First-principles data

r2SCAN run on Si5Ge3C2 (space group Cm), at 3 GPa finished: volume = 16.1 Å³ per atom
PBEsol run on Ni₉GeSb₂ (space group P4/mmm) finished: formation energy = -0.22 eV per atom
PET-OMAD-S (machine-learned potential) run on HfZr₂Ru₄Ge₂Si₂ (space group Immm) finished: formation energy = -0.77 eV per atom
PET-OMat-S (machine-learned potential) run on La2Mn2CGe2 (space group C2/m) (remark: without LO-TO splitting) finished: highest zone-center phonon = 689 cm⁻¹